Calculated properties

When the reaction MoO2(acac)2 → C10H13MoO6* + H* (by C-H scission, with the H going to the surface's N; MoO2(acac)2 = bis(acetylacetonato)dioxomolybdenum) on bare (100) face of TiN (supercell area of 1.78 nm²) is calculated with rev-vdW-DF2//r2SCAN+rVV10 (remark: not checked against measurements), the reaction energy from the separated reactants to the adsorbed products is -3.87 eV. When the reaction Hf(NEtMe)4 → HfC12H32N4(H)* (in which the surface's O-H bond parts, with what it took from the surface in brackets; Hf(NEtMe)4 = tetrakis(ethylmethylamido)hafnium) at a full inhibitor layer of ethanol (bound by EtOH + OH* → C2H5O* + H2O; 5.9 per nm²), less one molecule per cell, on amorphous HfO2 with 6.7 OH per nm² (1.19 nm² cell) is calculated with r2SCAN+rVV10 (remark: not checked against measurements; a product has no bond to the surface, and might desorb; one patch of a glass that a learned potential made), the reaction energy from the separated reactants to the adsorbed products is -0.40 eV. We ran r2SCAN+rVV10 on the reaction Ru(tmm)(CO)3 → Ru(tmm)(CO)2* + CO* (Ru(tmm)(CO)3 = tricarbonyl(trimethylenemethane)ruthenium) at a full inhibitor layer of 1,2-ethanedithiol (bound by ethanedithiol → C2H5S2* + ½ H2; 3.2 per nm²), less one molecule per cell, on clean Ru(0001) (supercell area of 1.57 nm²) (remark: not checked against measurements; other bonds change too) and found that its reaction energy from the separated reactants to the adsorbed products is -2.51 eV. We ran optB88-vdW//r2SCAN+rVV10 on the reaction AlHMe2 → AlMe2* + H* (AlHMe2 = hydridodimethylaluminium) at a full inhibitor layer of aniline (bound by aniline → C6H6N* + ½ H2; 5.4 per nm²) on bare Cu(111) (1.48 nm² cell) (remark: not checked against measurements; includes a rearrangement of the surface; other bonds change too; the inhibitors move aside, over an unknown barrier) and found that its reaction energy from the separated reactants to the adsorbed products is -0.06 eV. When the reaction [C4H7O]* + MoF6 → F* + [C4H7O]MoF5* at a full inhibitor layer of butanal (bound by butanal → C4H7O* + ½ H2; 4.0 per nm²) on clean W(110) (supercell area of 1.48 nm²) is calculated with r2SCAN+rVV10 (remark: not checked against measurements), the reaction energy from the separated reactants to the adsorbed products is -1.93 eV. We ran optB88-vdW//r2SCAN+rVV10 on the reaction SiCl4 → SiCl3* + Cl* (with one of the surface's OH pulled off it and onto the Si in the product's settled form, so that the unit has no bond to the surface) on a-Al2O3 with an OH site density of 7.2 sites/nm² (supercell area of 1.11 nm²) (remark: not checked against measurements; a product has no bond to the surface, and might desorb; one patch of a glass that a learned potential made; other bonds change too; the slab has a lower form) and found that its energy change from isolated reactants to adsorbed products, surface annealed is -1.09 eV. We ran HSE06-D3(BJ)//r2SCAN+rVV10 on the reaction [C8H18O3P]* + Mo(CO)6 → [C8H18O3P]Mo(CO)5* + CO at a full inhibitor layer of octylphosphonic acid (bound by OctPO3H2 + OH* → PC8H18O3* + H2O; 4.1 per nm²) on a-SiO2 with an OH site density of 4.1 sites/nm² (supercell area of 1.45 nm²) (remark: not checked against measurements; one patch of a glass that a learned potential made; the slab has a lower form) and found that its reaction energy from the separated reactants to the adsorbed products is 2.80 eV and its reaction energy from the separated reactants to the separated products is 2.44 eV. When the reaction [C6H6N]* + Ru(tmm)(CO)3 → [C6H6N]Ru(tmm)(CO)2* + CO (Ru(tmm)(CO)3 = tricarbonyl(trimethylenemethane)ruthenium) at a full inhibitor layer of aniline (bound by aniline → C6H6N* + ½ H2; 3.4 per nm²), less one molecule per cell, on clean WC(0001) (W-terminated) (supercell area of 0.88 nm²) is calculated with r2SCAN+rVV10 (remark: not checked against measurements; the layer has a lower form), the reaction energy from the separated reactants to the adsorbed products is -1.85 eV and the reaction energy from the separated reactants to the separated products is 0.66 eV.